Simulation summary

crystal  symmetry  case  functional  remark  gallium-69 contact hyperfine constant [MHz]  axial hyperfine coupling constant b of ⁶⁹Ga (with A∥ = a + 2b) [MHz]
wurtzite gallium mononitride  P6_3mc  defect pair of Sn at the Ga position and Ca at the Ga position (Sn_Ga–Ca_Ga), charge +1, spin 1/2, about C1 symmetry, nucleus: Ga with 4 N at 1.92 to 1.99 Å, 1.99 Å from the atom with the most spin  DFT-HSE06  the isotropic part lacks core polarization  -79.7  -2.07
monoclinic gallium sesquioxide  -  defect pair of Si at the Ga position and Fe at the Ga position (Si_Ga–Fe_Ga), charge +1, spin 5/2, on the Ga site with 4 O at a mean 1.84 Å and the Ga site with 6 O at a mean 2.00 Å, about Cs symmetry, nucleus: Ga with 4 O at 1.83 to 1.87 Å, 3.34 Å from the atom with the most spin, mean of 2 alike  PBEsol on HSE06 geometries  the isotropic part lacks core polarization  7.13  0.85
zinc-blende gallium monoarsenide  -  defect pair of a Ga vacancy and S at the As position (V_Ga–S_As), charge -1, spin 1/2, about Cs symmetry, nucleus: Ga with 4 As at 2.43 to 2.48 Å, 2.43 Å from the atom with the most spin, mean of 2 alike  r2SCAN on HSE06 geometries  rough, as it's sensitive to the k-mesh; the isotropic part lacks core polarization; in a test radical the isotropic part was over 25% off the all-electron value  -24.9  1.89